First-principles data

Compound & System & Method & Remark & non-dissociative adsorption energy (negative if bound) [eV] \\
\hline
OH- and NH-terminated β-Si$_3$N$_4$(0001) (6.0 OH/nm², 6.0 NH/nm²) & (1-ethyl-1,4-cyclohexadiene)(ethylbenzene)ruthenium adsorbed, 1.50 nm² surface unit cell & optB88-vdW//r²SCAN+rVV10 & not checked against measurements; the slab has a lower form & -1.06 \\
amorphous SiO$_2$ with 4.1 OH/nm² & benzenethiol adsorbed, 1.45 nm² surface unit cell & r²SCAN+rVV10 & not checked against measurements; one patch of a glass that a learned potential made; the slab has a lower form & -0.94 \\
clean (0001) surface of ruthenium & bis(ethylcyclopentadienyl)ruthenium adsorbed on a full inhibitor layer of ethanethiol (bound by EtSH → C2H5S* + ½ H2; 6.3 per nm²), less one molecule per cell,, 1.57 nm² surface unit cell & optB88-vdW//r²SCAN+rVV10 & not checked against measurements & -0.78 \\
clean (110) surface of tungsten & HfI4 adsorbed, 1.13 nm² surface unit cell & r²SCAN+rVV10 & - & -5.53 \\